Calculated properties

Formula; Symmetry; Theory; Result
AgPuRuO6; C2/c; r2SCAN+U; "per-atom electron population of the occupied Ru(4d) states 5.6; ruthenium 4d band centre (filled states only, valence band top at zero) -4.41 eV; per-atom electron population of the occupied O(2p) states 4.7; oxygen 2p band centre (filled states only, valence band top at zero) -3.51 eV"
CsRbNaI3; P21/m; r2SCAN+rVV10; "per-atom electron population of the occupied Cs(5p) states 6.0; cesium 5p band centre (filled states only, valence band top at zero) -7.21 eV; per-atom electron population of the occupied Rb(4p) states 6.0; rubidium 4p band centre (filled states only, valence band top at zero) -9.69 eV; per-atom electron population of the occupied I(5p) states 5.7; iodine 5p band centre (filled states only, valence band top at zero) -0.81 eV"
ZnBeSe2; Pmc21; r2SCAN; "per-atom electron population of the occupied Zn(3d) states 10; zinc 3d band centre (filled states only, valence band top at zero) -6.52 eV; per-atom electron population of the occupied Se(4p) states 4.8; selenium 4p band centre (filled states only, valence band top at zero) -2.76 eV"
La2Pt4Ge3As; P-4m2; r2SCAN; "per-atom electron population of the occupied Ge(4s) states 1.4; occupied Ge 4s band center relative to the Fermi level -9.17 eV; per-atom electron population of the occupied Ge(4p) states 2.8; occupied Ge 4p band center relative to the Fermi level -3.77 eV; per-atom electron population of the occupied As(4s) states 1.6; occupied As 4s band center relative to the Fermi level -11.85 eV"
KSn2MoF8; P-1; r2SCAN+U; "per-atom electron population of the occupied Mo(4d) states 3.8; molybdenum 4d band centre (filled states only, valence band top at zero) -2.65 eV; per-atom electron population of the occupied F(2p) states 5.6; fluorine 2p band centre (filled states only, valence band top at zero) -4.49 eV"
Ce2SiO4Se; Pbcm; r2SCAN+U; "per-atom electron population of the occupied O(2p) states 4.9; oxygen 2p band centre (filled states only, valence band top at zero) -4.96 eV; per-atom electron population of the occupied Se(4p) states 4.7; selenium 4p band centre (filled states only, valence band top at zero) -1.70 eV"
Cr2VI6; C2/m; r2SCAN+U+rVV10; "per-atom electron population of the occupied Cr(3d) states 4.7; chromium 3d band centre (filled states only, valence band top at zero) -2.41 eV; per-atom electron population of the occupied V(3d) states 3.7; vanadium 3d band centre (filled states only, valence band top at zero) -1.42 eV; per-atom electron population of the occupied I(5p) states 5.4; iodine 5p band centre (filled states only, valence band top at zero) -3.19 eV"
Sc5Rh6Sn; Immm; r2SCAN; "per-atom electron population of the occupied Sc(3d) states 1.8; occupied Sc 3d band center relative to the Fermi level -2.87 eV; per-atom electron population of the occupied Rh(4d) states 8.4; occupied Rh 4d band center relative to the Fermi level -3.03 eV; per-atom electron population of the occupied Sn(5s) states 1.3; occupied Sn 5s band center relative to the Fermi level -8.82 eV"
Na3Eu2(BO3)3; Amm2; r2SCAN; "per-atom electron population of the occupied Eu(5d) states 1.1; europium 5d band centre (filled states only, valence band top at zero) -3.22 eV; per-atom electron population of the occupied Eu(4f) states 6.2; europium 4f band centre (filled states only, valence band top at zero) -0.91 eV; per-atom electron population of the occupied B(2p) states 1.1; boron 2p band centre (filled states only, valence band top at zero) -4.35 eV"
Sr2Zr2Sb2OF2; I4/mmm; r2SCAN; "per-atom electron population of the occupied Zr(4d) states 2.8; occupied Zr 4d band center relative to the Fermi level -2.89 eV; per-atom electron population of the occupied Sb(5s) states 1.7; occupied Sb 5s band center relative to the Fermi level -9.43 eV; per-atom electron population of the occupied Sb(5p) states 4.2; occupied Sb 5p band center relative to the Fermi level -2.47 eV"
C16H14Cl2CuN4S2; P21/c; r2SCAN+rVV10; "per-atom electron population of the occupied H(1s) states 0.7; hydrogen 1s band centre (filled states only, valence band top at zero) -5.99 eV; per-atom electron population of the occupied S(3p) states 3.8; sulfur 3p band centre (filled states only, valence band top at zero) -3.09 eV; per-atom electron population of the occupied Cl(3p) states 5.6; chlorine 3p band centre (filled states only, valence band top at zero) -1.81 eV"
Cs3U2NpSe6; C2/m; r2SCAN+rVV10; "per-atom electron population of the occupied Cs(5p) states 6.0; occupied Cs 5p band center relative to the Fermi level -10.18 eV; per-atom electron population of the occupied U(6d) states 2.0; per-atom electron population of the occupied U(5f) states 3.2; occupied U 5f band center relative to the Fermi level -0.33 eV; per-atom electron population of the occupied Np(6d) states 1.9"
RbNa2B6O10Cl; P212121; r2SCAN; "per-atom electron population of the occupied Cl(3p) states 5.8; chlorine 3p band centre (filled states only, valence band top at zero) -0.41 eV"
C12H16N4NiO4S; C2/c; r2SCAN+rVV10; "per-atom electron population of the occupied N(2p) states 4.1; nitrogen 2p band centre (filled states only, valence band top at zero) -6.06 eV; per-atom electron population of the occupied H(1s) states 0.6; hydrogen 1s band centre (filled states only, valence band top at zero) -6.80 eV; per-atom electron population of the occupied Ni(3d) states 8.3; nickel 3d band centre (filled states only, valence band top at zero) -1.49 eV"
SrCaCo(PO4)2; P-1; r2SCAN+U; "per-atom electron population of the occupied Co(3d) states 7.2; cobalt 3d band centre (filled states only, valence band top at zero) -2.41 eV; per-atom electron population of the occupied P(3p) states 1.0; phosphorus 3p band centre (filled states only, valence band top at zero) -5.37 eV; per-atom electron population of the occupied O(2p) states 5.1; oxygen 2p band centre (filled states only, valence band top at zero) -3.11 eV"
FrTl(SeO4)2; R-3; r2SCAN; "per-atom electron population of the occupied O(2p) states 4.9; oxygen 2p band centre (filled states only, valence band top at zero) -1.92 eV"
TaRuRhIr; Pmmm; r2SCAN; "per-atom electron population of the occupied Ir(5d) states 7.8; occupied Ir 5d band center relative to the Fermi level -3.34 eV"
Ca3ScHf2P6; C2/m; r2SCAN; "per-atom electron population of the occupied Sc(3d) states 1.7; per-atom electron population of the occupied Hf(5d) states 2.8; per-atom electron population of the occupied P(3p) states 4.3; occupied P 3p band center relative to the Fermi level -1.93 eV"
C4H7N3O2S; P2/c; r2SCAN+rVV10; "per-atom electron population of the occupied C(2p) states 2.3; carbon 2p band centre (filled states only, valence band top at zero) -6.02 eV; per-atom electron population of the occupied H(1s) states 0.5; hydrogen 1s band centre (filled states only, valence band top at zero) -7.79 eV; per-atom electron population of the occupied O(2p) states 4.7; oxygen 2p band centre (filled states only, valence band top at zero) -3.60 eV"
AgAu2Sn8; C2/m; r2SCAN; "per-atom electron population of the occupied Ag(4d) states 9.8; occupied Ag 4d band center relative to the Fermi level -5.38 eV; per-atom electron population of the occupied Au(5d) states 9.6; occupied Au 5d band center relative to the Fermi level -5.15 eV; per-atom electron population of the occupied Sn(5s) states 1.7; occupied Sn 5s band center relative to the Fermi level -6.81 eV"
LaPt4In; F-43m; r2SCAN; "per-atom electron population of the occupied In(5s) states 1.3; occupied In 5s band center relative to the Fermi level -5.36 eV; per-atom electron population of the occupied In(5p) states 1.7; occupied In 5p band center relative to the Fermi level -4.07 eV"
AuAsO4; Cc; r2SCAN+rVV10; "per-atom electron population of the occupied O(2p) states 4.9; oxygen 2p band centre (filled states only, valence band top at zero) -2.89 eV"
RaPdF6; R-3m; r2SCAN; "per-atom electron population of the occupied Pd(4d) states 7.5; palladium 4d band centre (filled states only, valence band top at zero) -3.26 eV; per-atom electron population of the occupied F(2p) states 5.6; fluorine 2p band centre (filled states only, valence band top at zero) -2.49 eV"
AuTeO4; P21/c; r2SCAN; "per-atom electron population of the occupied Au(5d) states 9.2; occupied Au 5d band center relative to the Fermi level -3.22 eV; per-atom electron population of the occupied Te(5s) states 0.8; occupied Te 5s band center relative to the Fermi level -11.47 eV; per-atom electron population of the occupied Te(5p) states 1.3; occupied Te 5p band center relative to the Fermi level -7.43 eV"